Simulation summary

Compound & Symmetry & Theory & Remark & Formation energy [eV/atom] \\
\hline
KBaAs & P63/mmc & DFT-LDA & doubtful: it includes the strain energy of another functional's geometry & -0.95 \\
In2TeS & R3m, rhombohedral & PET-MAD-S 1.6 (machine-learned potential) & - & -0.44 \\